Calculated properties

1. β-N4Si3 (P6_3/m), As_N defect, charge +1, spin 1/2, on the N site with 3 Si at a mean 1.73 Å, about C3h symmetry, nucleus: Si with 3 N at 1.70 to 1.71 Å and 1 As at 2.18 Å, 2.18 Å from the atom with the most spin, mean of 3 alike: HSE06 (remark: this charge is never the stable one; the isotropic part lacks core polarization) isotropic HFCC of ²⁹Si 20.5 MHz, axial component b of the ²⁹Si hyperfine tensor (A∥ = a + 2b) 1.12 MHz
2. 4H-CSi, O_C-V_C, 4H polytype, charge -1, spin 1/2, on the hexagonal site of C and the quasi-cubic site of C, about Cs symmetry, nucleus: Si with 3 C at 1.89 to 1.94 Å and 1 Si at 2.30 Å, 2.3 Å from the atom with the most spin: r2SCAN on HSE06 geometries (remark: the isotropic part lacks core polarization) isotropic HFCC of ²⁹Si 28.0 MHz, axial component b of the ²⁹Si hyperfine tensor (A∥ = a + 2b) 1.99 MHz
3. Si-I, B_Si-C_i, charge 0, spin 1/2, about C2v symmetry, nucleus: Si with 4 Si at 2.35 to 2.36 Å, 5.41 Å from the atom with the most spin, mean of 4 alike: HSE06 (remark: the isotropic part lacks core polarization) isotropic HFCC of ²⁹Si -10.8 MHz, axial component b of the ²⁹Si hyperfine tensor (A∥ = a + 2b) -1.01 MHz
4. sinoite (N2OSi2), P_Si-H_i, charge +1, spin 1/2, about C1 symmetry, nucleus: Si with 1 O at 1.61 Å and 3 N at 1.71 to 1.78 Å, 2.88 Å from the atom with the most spin: HSE06 (remark: this charge is never the stable one; the isotropic part lacks core polarization) isotropic HFCC of ²⁹Si -1.43 MHz, axial component b of the ²⁹Si hyperfine tensor (A∥ = a + 2b) -0.51 MHz
5. α-quartz O2Si, N_O-H_i, charge -1, spin 1/2, about C1 symmetry, nucleus: Si with 4 O at 1.59 to 1.62 Å, 3.85 Å from the atom with the most spin: DD-PBE0 on HSE06 geometries (remark: this charge is never the stable one; the isotropic part lacks core polarization) isotropic HFCC of ²⁹Si -47.7 MHz, axial component b of the ²⁹Si hyperfine tensor (A∥ = a + 2b) -2.27 MHz
6. zircon-type HfO4Si, Ge_Hf defect, charge -1, spin 1/2, about C2v symmetry, nucleus: Si with 4 O at 1.62 to 1.63 Å, 3.7 Å from the atom with the most spin, mean of 2 alike: PBEsol on HSE06 geometries (remark: this charge is never the stable one; the isotropic part lacks core polarization) isotropic HFCC of ²⁹Si -14.6 MHz, axial component b of the ²⁹Si hyperfine tensor (A∥ = a + 2b) -1.55 MHz
7. InGaZnO4 (P2/m), Li on Zn's site next to Si on Ga's site, Ga and Zn ordered in rows, charge +1, spin 1/2, about C1 symmetry, nucleus: Si with 4 O at 1.64 to 1.68 Å, part of the defect, 5.08 Å from the atom with the most spin: DD-PBE0 on HSE06 geometries (remark: the isotropic part lacks core polarization) isotropic HFCC of ²⁹Si 0.04 MHz, axial component b of the ²⁹Si hyperfine tensor (A∥ = a + 2b) -0.10 MHz